Computed values

Formula  Method  Remark  Dielectric layer mass density [g/cc]  Optical permittivity of the dielectric
a-Sc0.6Ge0.4O1.7/4H-SiC interface  r²SCAN  a learned potential made the glass  3.811  3.462
a-ErYO3/GaN interface  r²SCAN  a learned potential made the glass  6.784  3.763
amorphous Si0.7Zn0.3O1.7 on monolayer WS2  r²SCAN  a learned potential made the glass; this method failed its lab check  2.815  2.365
a-B2O3/InP interface  r²SCAN  a learned potential made the glass; this method failed its lab check  1.553  1.930
a-ScYO3/GaAs interface  r²SCAN  a learned potential made the glass; this method failed its lab check  4.396  3.976
amorphous Hf0.6Y0.4O1.8 on GaN  r²SCAN  a learned potential made the glass  7.385  3.933
a-Si0.9Y0.1O1.95/Ge interface  r²SCAN  a learned potential made the glass; this method failed its lab check  2.461  2.251
a-Hf0.9Ga0.1O1.42N0.35/4H-SiC interface  r²SCAN  a learned potential made the glass  9.037  4.696
a-Si0.9B0.1O0.78N0.78/4H-SiC interface  r²SCAN  a learned potential made the glass  2.433  2.861
a-ZrO1.45N0.36/SiGe interface  r²SCAN  a learned potential made the glass; this method failed its lab check  5.311  5.245
a-Dy0.7Ge0.3O1.65/4H-SiC interface  r²SCAN  a learned potential made the glass  6.979  3.484
a-Ta0.6Mg0.4O1.9/Si interface  r²SCAN  a learned potential made the glass; this method failed its lab check  6.147  3.558
a-Si0.9Ba0.1O1.9/InAlAs2 interface  r²SCAN  a learned potential made the glass; this method failed its lab check  2.649  2.272
a-Hf0.5La0.5O1.5N0.17/4H-SiC interface  r²SCAN  a learned potential made the glass  7.259  4.227
a-Ta0.6Hf0.4O2.3/4H-SiC interface  r²SCAN  a learned potential made the glass  7.550  4.013
amorphous SiO2 on GaSb  r²SCAN  a learned potential made the glass; this method failed its lab check  2.308  2.179